Computed values

| Formula | Symmetry | Case | Functional | Remark | Cleavage energy [J/m²] |
|---|---|---|---|---|---|
| Bi2Sb2S3Se3 | Pmc21 | 2D sheet, thickness of 2 layers | rVV10 | - | 0.56 |
| TaMoS3Se | Pmc21 | 2D sheet, thickness of 2 layers | rVV10 | - | 0.49 |
| HfPt4S4Se6 | Cm | 2D sheet, 1L | r2SCAN+D3(BJ) | - | 0.38 |
| ScSbSe3 | R3m | sheet, 1 layer | rVV10 | - | 0.45 |
| HfPt2S2Se4 | C2/m | 2D sheet, thickness of 2 layers | r2SCAN+D3(BJ) | - | 0.39 |
| HfSeTe | Cm | 2D sheet, thickness of 2 layers | r2SCAN+D3(BJ) | - | 0.34 |
| OsO2Cl2 | I4/mmm | 2D sheet, thickness of 3 layers | r2SCAN+D3(BJ) | doubtful | 0.34 |
| HfZr2S6 | P-31m | sheet, 1 layer | r2SCAN+D3(BJ) | - | 0.33 |
| zirconium disulphide | R-3m | 2D sheet, thickness of 5 layers | r2SCAN+D3(BJ) | - | 0.34 |
| InBi2Te4 | R-3m | 2D sheet, 1L | rVV10 | - | 0.48 |
| HfVS2Se2 | Pm | sheet, 2 layers | r2SCAN+D3(BJ) | - | 0.41 |
| cobalt(II) hexafluoroantimonate | P-1 | 2D sheet, thickness of 2 layers | rVV10 | - | 0.28 |
| MoReSe4 | Pmmn | 2D sheet, thickness of 2 layers | rVV10 | - | 0.50 |
| InSb2Se | R3m | 2D sheet, 1L | rVV10 | - | 0.62 |
| titanium disulphide | P63mc | 2D sheet, thickness of 2 layers | optPBE-vdW | - | 0.36 |
| PH4I | P4/nmm | 2D sheet, 1L | HSE06+D3 | - | 0.42 |
| CaCdI4 | C2/m | 2D sheet, thickness of 2 layers | r2SCAN+D3(BJ)+SOC | - | 0.19 |
| In4S3Se3 | Pm | 2D sheet, thickness of 2 layers | PET-OMat-S+D3(BJ) (machine-learned potential) | - | 0.39 |
| LiCrBr4 | P2/m | 2D sheet, 1L | r2SCAN+rVV10 | - | 0.23 |
| ZrSHBr | R3m | 2D sheet, 1L | PET-OMat-S+D3(BJ) (machine-learned potential) | - | 0.42 |
| RhTeBr | P21/m | 2D sheet, thickness of 2 layers | rVV10 | - | 0.41 |
| BiIn3Te6 | P21/m | 2D sheet, 1L | rVV10 | - | 0.44 |
| TiSn2TaS8 | P2/m | 2D sheet, thickness of 3 layers | r2SCAN+D3(BJ)-ATM | - | 0.27 |
| GeBi2Se4 | R-3m | 2D sheet, 1L | rVV10 | - | 0.41 |